Computed values

reaction Hf(N(CH3)2)2* + H* → Hf(N(CH3)2)* + HN(CH3)2* on Si-terminated HfSi(210) (axes b < c < a); RPBE//rev-vdW-DF2 (remark: this method puts whole depositions too far uphill); reaction energy (each species adsorbed separately) 0.47 eV
elementary step Al(CH3)2F* + * → Al(CH3)F* + CH3* on Mo(321); optB88-vdW//rev-vdW-DF2 (remark: this method puts whole depositions too far uphill); reaction energy (each species adsorbed separately) -0.59 eV
W(110) with 3.5×10¹⁴ Br/cm² on its terrace, etch step *WBr + *Br → WBr2(g) (the W is an adatom, and takes Br from the terrace), periodic surface cell, 1.13 nm² in area; RPBE//r²SCAN+rVV10 (remark: not checked against measurements; its electronic state is in doubt); reaction energy (to the adsorbed products, before desorption) 0.02 eV
BN* dissociation to B* and N* on the Al/Rh-terminated RhAl(110) surface; optB88-vdW//rev-vdW-DF2 (remark: not checked against measurements); reaction energy (each species adsorbed separately) 0.94 eV
bare monoclinic HfO2(-111), etch step SOCl2(g) → Cl (on 1 Hf) + SOCl (on 2 Hf and 1 O) (SOCl2 breaking its S-Cl bond), 1.31 nm² cell; ωB97M-V//r²SCAN+rVV10 (remark: not checked against measurements); reaction energy (from the separated reactants to the product) -3.11 eV
Cl-terminated Si(100)-(2×1), one Cl per surface dimer atom, reaction Cl* + BuSH → SBu* + HCl (BuSH = butanethiol), 1.18 nm² of surface per supercell; rev-vdW-DF2//r²SCAN+rVV10 (remark: not checked against measurements); reaction energy (from the separated reactants to the adsorbed products) 0.09 eV; reaction energy (from the separated reactants to the separated products) 0.08 eV; desorption energy of the gaseous product -0.01 eV
surface step Si2H6* + I* ⟶ SiH3SiH2* + HI* on Mo3Si(110) terminated by Si; optB88-vdW//rev-vdW-DF2 (remark: not checked against measurements; an adsorbate has partly split); reaction energy (each species adsorbed separately) 0.66 eV
splitting of Ta(C2H5)Br4* into TaBr4* and C2H5* on the Al3Ta(110) surface with aluminum as the outermost layer; rev-vdW-DF2 (remark: this method puts whole depositions too far uphill); reaction energy (each species adsorbed separately) -1.03 eV
amorphous Si3N4 surface with 4.3 NH2 nm⁻² and 4.3 NH nm⁻², reaction N-H* + Hf(NO3)4 → N-Hf(NO3)3* + HNO3 at a full inhibitor layer of acetic acid (bound by AcOH + NH2* → C2H3O2* + NH3; 4.3 per nm²), 1.16 nm² of surface per supercell; ωB97M-V//r²SCAN+rVV10 (remark: not checked against measurements; its edge-sharing tetrahedra may be unusually reactive; one patch of a glass that a learned potential made; the slab has a lower form); reaction energy (from the separated reactants to the adsorbed products) 0.22 eV; reaction energy (from the separated reactants to the separated products) 0.47 eV
reaction Al(N(CH3)2)(EtCp)* → Al(EtCp)* + N(CH3)2* on Al/Ni-terminated NiAl(110); rev-vdW-DF2 (remark: this method puts whole depositions too far uphill); reaction energy (each species adsorbed separately) 0.38 eV
pristine (100) surface of TiN, reaction [C2H5O]* + Ru(dmbd)(CO)3 → [C2H5O]Ru(dmbd)(CO)2* + CO (Ru(dmbd)(CO)3 = tricarbonyl(2,3-dimethylbutadiene)ruthenium) at a full inhibitor layer of ethanol (bound by EtOH → C2H5O* + ½ H2; 6.7 per nm²), less one molecule per cell,, 1.78 nm² of surface per supercell; r²SCAN+rVV10 (remark: not checked against measurements); reaction energy (from the separated reactants to the separated products) 1.39 eV
the reaction HCOOH* → HCOO* + H* on Rh(111) precovered with 4.0 C per nm², 1.01 nm² cell; optB88-vdW//rev-vdW-DF2 (remark: not checked against measurements); reaction energy (each species adsorbed separately) -0.22 eV
reaction Ru(dmpd)* + O* → Ru(CH3C(CH)CHC(CH2)CH3)* + OH* on Ru(10-15), dmpd: 2,4-dimethylpentadienyl; rev-vdW-DF2 (remark: this method puts whole depositions too far uphill); reaction energy (each species adsorbed separately) -0.08 eV
amorphous SiO2 with 4.1 OH/nm², reaction Ru(tmm)(CO)3 → Ru(tmm)(CO)2* + CO (Ru(tmm)(CO)3 = tricarbonyl(trimethylenemethane)ruthenium) at a full inhibitor layer of trimethoxy(propyl)silane (bound by Si(nPr)(OMe)3 + H* → SiC5H13O2* + CH4O; 2.8 per nm²), less one molecule per cell,, 1.45 nm² of surface per supercell; HSE06-D3(BJ)//r²SCAN+rVV10 (remark: not checked against measurements; one patch of a glass that a learned potential made; the slab has a lower form); reaction energy (from the separated reactants to the adsorbed products) 0.71 eV
CH3NH* → CH2NH* + H* on the Si-terminated tetragonal MoSi2(112) surface; r²SCAN+rVV10//rev-vdW-DF2 (remark: not checked against measurements); reaction energy (each species adsorbed separately) 0.21 eV
carbon-doped oxide (SiCOH) with two CH3 for every three Si (amorphous Si27C18O45H54 model), reaction Si-O + H2S → Si-SH + H-O of one molecule with one Si-O bond, mean of representative bonds, n = 3; r²SCAN+rVV10 (remark: this method missed its lab check on reaction energies; the glass is a bond-switching model); reaction energy (from the free gas and the empty glass, negative if favourable) 0.76 eV
amorphous TiO2 with 4.1 OH/nm², reaction O-[C6H11]* + MoCl5 → O-MoCl4* + [C6H11]Cl at a full inhibitor layer of 3-hexyne (bound by hexyne + H* → C6H11*; 2.7 per nm²), 1.46 nm² of surface per supercell; r²SCAN+rVV10 (remark: not checked against measurements; one patch of a glass that a learned potential made); reaction energy (from the separated reactants to the adsorbed products) -1.57 eV
SiO2 glass with six Si atoms per OH group (represented by Si36O75H6), reaction Si-O + NH3 → Si-NH2 + H-O of one molecule with one Si-O bond, single site chosen for a low-energy product: bond length 1.62 Å, Si under attack with 4 O neighbors, departing O with 2 Si neighbors and a bond angle of 152°; r²SCAN on r²SCAN+rVV10 geometries (remark: the same calculation in r2SCAN+rVV10 missed its lab check on reaction energies; the glass is a bond-switching model); reaction energy (from the free gas and the empty glass, negative if favourable) -0.17 eV
dissociation step AlH2(N(CH3)3)(ad) → AlH2(ad) + N(CH3)3(ad) on the Al-terminated Al3Ti(110) slab; optB88-vdW//rev-vdW-DF2 (remark: this method puts whole depositions too far uphill); reaction energy (each species adsorbed separately) 0.07 eV
elementary step SiH3Cl* + * → SiH2Cl* + H* on Cu(111); r²SCAN+rVV10//rev-vdW-DF2 (remark: not checked against measurements); reaction energy (each species adsorbed separately) -0.47 eV
the reaction SiClI2* → SiClI* + I* on Co/Si-terminated CoSi(100); rev-vdW-DF2 (remark: not checked against measurements); reaction energy (each species adsorbed separately) -0.08 eV
reaction Ir(cyclo[CCH2CH2CHCHCH2CH2CH])* → Ir* + cyclo[CCH2CH2CHCHCH2CH2CH]* on Ir(111) precovered with 3.9 C per nm², slab area 1.03 × 10⁻¹⁴ cm² per cell; RPBE//rev-vdW-DF2 (remark: this method puts whole depositions too far uphill; the layer rearranges into a higher form than its reference, and a lower one may exist; the search may have missed a lower arrangement of the layer); reaction energy (each species adsorbed separately) 2.16 eV
the reaction NiO(dmap)* → Ni(dmap)* + O* on Ni(111), dmap: 1-dimethylamino-2-propoxide; optB88-vdW//rev-vdW-DF2 (remark: this method puts whole depositions too far uphill); reaction energy (each species adsorbed separately) 0.18 eV
surface dissociation step CNH* + * → CN* + H* on Al/Ir-terminated IrAl(110); r²SCAN+rVV10//rev-vdW-DF2 (remark: not checked against measurements); reaction energy (each species adsorbed separately) 0.00 eV